PBE run on BiPd (space group P63/mmc), neutral Pd-on-Bi antisite, 32-atom cell, Pd-rich (remark: doubtful: it includes the strain energy of another functional's geometry) finished: formation energy = 0.30 eV
PBE run on monoclinic WCrB8 (space group No. 12), neutral boron vacancy (V_{B}) (site 3 of 4), 30-atom supercell, referenced to the pure elements finished: formation energy = 2.80 eV
PBE run on HfOs (space group R-3m), neutral Hf-on-Os antisite, under +2% of biaxial strain in the (111) plane, 32-atom cell, Hf-rich finished: formation energy = 1.04 eV
LDA run on orthorhombic PbSnS2 (space group No. 38), neutral lead vacancy (V_{Pb}), 24-atom supercell, referenced to the pure elements (remark: doubtful: it includes the strain energy of another functional's geometry) finished: formation energy = 2.23 eV
MACE-MPA-0 (machine-learned potential) run on tetragonal W2B (ditungsten boride) (space group No. 140), neutral boron vacancy (V_{B}), tungsten-rich, 24 atoms/cell finished: formation energy = 1.05 eV
r²SCAN run on Bi3SbS3Te3, neutral sulfur vacancy (V_{S}) (next to 5 Bi and 1 Sb) in a sheet, 20-atom supercell, referenced to the pure elements (remark: doubtful: it includes the strain energy of another functional's geometry) finished: formation energy = 1.89 eV
SevenNet-0 (machine-learned potential) run on MnBi2Se4 (space group P-1), neutral Mn-on-Bi antisite (6-fold site), 28-atom cell, from the pure elements (remark: not the ground state) finished: formation energy = 0.25 eV
PBEsol run on Ge7Si5 (space group R3), neutral Si vacancy (site 3 of 5), 24-atom cell, Ge-rich finished: formation energy = 2.60 eV
LDA run on Mg3Sn (space group P63/mmc), neutral Sn-on-Mg antisite, 24-atom cell, Sn-rich (remark: doubtful: it includes the strain energy of another functional's geometry) finished: formation energy = -0.23 eV
LDA run on CuAu-ordered InGaP2 (space group P-4m2), neutral F interstitial, 32-atom cell, from the pure elements (remark: doubtful: it includes the strain energy of another functional's geometry) finished: formation energy = -1.52 eV
PBE+D3(BJ) run on Ca2SnPCl3 (space group P4/mmm), neutral Cu interstitial, 28-atom cell, from the pure elements finished: formation energy = 3.06 eV
SevenNet-l3i5 (machine-learned potential) run on monoclinic W2Mo2Se5Te3 (space group No. 8), neutral tellurium antisite on the selenium site (Te_{Se}) (site 1 of 5), 24-atom supercell, referenced to the pure elements (remark: doubtful: it includes the strain energy of another functional's geometry) finished: formation energy = 0.82 eV
SevenNet-l3i5 (machine-learned potential) run on trigonal tellurium, neutral fluorine at an interstitial site (F_{i}), 27-atom supercell, referenced to the pure elements finished: formation energy = -1.80 eV
MACE-MPA-0 (machine-learned potential) run on thiogallate-type cadmium thioaluminate, neutral sulfur vacancy (V_{S}), 35-atom supercell, referenced to the pure elements finished: formation energy = 3.31 eV
PET-OMat-S (machine-learned potential) run on trigonal PtSeTe (space group No. 156), neutral selenium vacancy (V_{Se}), 27-atom supercell, referenced to the pure elements finished: formation energy = 1.62 eV
rev-vdW-DF2 run on trigonal GeBiSb3Te7 (space group No. 156), neutral tellurium vacancy (V_{Te}) (site 5 of 7), 36-atom supercell, referenced to the pure elements (remark: doubtful) finished: formation energy = 1.91 eV
r²SCAN run on rhombohedral bismuth ferrite, neutral bismuth vacancy (V_{Bi}), 30-atom supercell, referenced to the pure elements finished: formation energy = 5.25 eV
MACE-MPA-0 (machine-learned potential) run on rhombohedral Al2NP (space group No. 166), neutral oxygen at an interstitial site (O_{i}), 28-atom supercell, referenced to the pure elements finished: formation energy = -2.58 eV
PBEsol run on orthorhombic Al2Cu (space group No. 47), neutral aluminum vacancy (V_{Al}) (next to 10 Al and 2 Cu), aluminum-rich, 36 atoms/cell finished: formation energy = 0.55 eV
LDA run on trigonal MgCdZn2O4 (space group No. 156), neutral magnesium antisite on the zinc site (Mg_{Zn}) (site 2 of 2), 32-atom supercell, referenced to the pure elements (remark: doubtful: it includes the strain energy of another functional's geometry) finished: formation energy = -2.47 eV
PBEsol run on BiSb3Te6 (space group Cm), neutral Sb vacancy (site 2 of 3), 30-atom cell, from the pure elements finished: formation energy = 1.16 eV
PET-OMat-S+D3(BJ) (machine-learned potential) run on CsGaS2-mC16, neutral sulfur vacancy (V_{S}), 32-atom supercell, referenced to the pure elements finished: formation energy = 2.57 eV
PET-OMAD-S (machine-learned potential) run on tetragonal TiNbRu2 (space group No. 123), neutral titanium vacancy (V_{Ti}), 32-atom supercell, referenced to the pure elements finished: formation energy = 2.50 eV
PET-OMat-S (machine-learned potential) run on ScAlN2 (space group C2/m), neutral N vacancy, under +1% of biaxial strain in the (11-20) plane ({110} on the underlying cubic axes), 36-atom cell, from the pure elements finished: formation energy = 3.96 eV
PBEsol run on BeGePAs (space group R3m), neutral Be vacancy, 28-atom cell, from the pure elements finished: formation energy = 2.18 eV
optB88-vdW run on monoclinic HfZrSe2Te2 (space group No. 10), neutral zirconium antisite on the hafnium site (Zr_{Hf}), 24-atom supercell, referenced to the pure elements (remark: doubtful: it includes the strain energy of another functional's geometry) finished: formation energy = 0.01 eV
r²SCAN run on zinc-blende GaAs (space group F-43m), neutral Ga vacancy, 32-atom cell, Ga-rich (remark: doubtful) finished: formation energy = 3.81 eV
MACE-MPA-0 (machine-learned potential) run on trigonal Pt3S2Se4 (space group No. 156), neutral sulfur vacancy (V_{S}) (site 2 of 2), 36-atom supercell, referenced to the pure elements (remark: doubtful: it includes the strain energy of another functional's geometry) finished: formation energy = 1.23 eV
PBE+D3(BJ) run on γ-gallium selenide (space group No. 160), neutral gallium vacancy (V_{Ga}) (site 1 of 2), +2% biaxial (0001) strain, 64-atom supercell, Se-rich conditions finished: formation energy = 1.27 eV
PBE run on trigonal BeZnS2 (space group No. 156), neutral beryllium antisite on the zinc site (Be_{Zn}), (0001) biaxial strain ε = -3%, 36-atom cell, relative to the pure elements finished: formation energy = -0.88 eV
r²SCAN run on Li2Si (space group R-3m), neutral Li vacancy (13-fold site), 24-atom cell, Si-rich finished: formation energy = 0.88 eV
MACE-MPA-0 (machine-learned potential) run on Cs2PdCl4 (space group P4/mmm), neutral Cl vacancy, 28-atom cell, from the pure elements finished: formation energy = 2.30 eV